Compound; Symmetry; System; Theory; Remark; E_vac − E_VBM [eV]
Ge4SSe2Te; Pm, No. 6; atomically thin sheet, number of layers: 2; LDA; doubtful; 4.86
ZrBa2Li2S5(010) slab; C2/m, No. 12; 6.0 Å thick; rVV10; -; 4.57
Zr2Se3Te; -; sheet; HSE06; -; 5.53
HfZnN2(110) slab; I-42d, No. 122; 9.9 Å thick; HSE06; -; 4.49
Pb2SO4F2(001) slab; C2/c, No. 15; 12.3 Å thick; LDA; -; 5.88
Ga3BN2P2; P3m1; (11-20) surface, 5.0 Å film; WC; -; 5.36
Tl3Fr2I5(010) slab; C2/m, No. 12; 10.1 Å thick; PBEsol; -; 4.73
Sb6SSe3Te5; Cm, No. 8; atomically thin sheet, 1 ML; r2SCAN+D3(BJ); doubtful; 5.22
RuCs4O4(100) slab; I4/m, No. 87; 4.3 Å thick; HSE06; not the ground state; 2.50
PtSrH4(001) slab; Immm, No. 71; 10.5 Å thick; WC; -; 6.00
Zn2HgO3(010) slab; Fdd2, No. 43; 10.2 Å thick; HSE06; -; 6.49
Ba2MgBi2; Cmc21; (110) surface, 4.8 Å film; r2SCAN; -; 3.25
C3A(101) slab; I4/mmm, No. 139; 7.2 Å thick; vdW-DF3-opt1; -; 5.31
ZnHgMg2Se4(100) slab; I-42m, No. 121; 11.9 Å thick; PBEsol; -; 5.69
Hg3STe2; I-4m2; (100) surface, 4.5 Å film; HSE06; -; 5.48
SrIrCoO6; P312; (11-20) surface, 5.1 Å film; SG4; -; 5.83
Ac2SiBr2; P-3m1; sheet, 3 layers; HISS; -; 5.06
CdMgSe2(11-20) slab; R-3m, No. 166; 7.9 Å thick; HSEsol; -; 5.66
SnMgCs2Te4(100) slab; I-42m, No. 121; 13.6 Å thick; N12-SX; -; 5.62
ScIrO4; P21/c; (001) surface, 3.5 Å film; r2SCAN; -; 6.24
In2SeS; P63mc; sheet, 4 layers; r2SCAN+D3(BJ); -; 5.82
Li2SrAsH; Cmcm; (100) surface, 6.3 Å film; r2SCAN; -; 3.99
Th2S2SeH2; R-3m, No. 166; atomically thin sheet, 1 ML; r2SCAN+D3(BJ); -; 7.50
GaInYN3; -; (100)-cut slab, film thickness ~11 Å, plane indexed on the ordered lattice, P replacing the outermost N atoms; r2SCAN; -; 5.75
NiBa2B2O6(100) slab; C2/m, No. 12; 12.3 Å thick; r2SCAN; -; 3.90
LiGeBiTe3(11-20) slab; P3m1, No. 156; 4.3 Å thick; vdW-DF3-opt2; -; 4.80
In2GeS(110) slab; I-42d, No. 122; 6.3 Å thick; WC; -; 4.65
Rb4SSe; R-3m; (11-20) surface, 5.5 Å film; TASK; -; 2.83
AlZnPS(11-20) slab; R3m, No. 160; 9.6 Å thick; HSE06; -; 6.34
LaHBr2; P63/mmc, No. 194; atomically thin sheet, number of layers: 3; vdW-DF2; -; 7.30
CdCl2-type cadmium dibromide; -; atomically thin sheet, 1 ML; rev-vdW-DF2; -; 7.37
Cs3F2Cl(11-20) slab; P-3m1, No. 164; 11.0 Å thick; HSE06; -; 5.96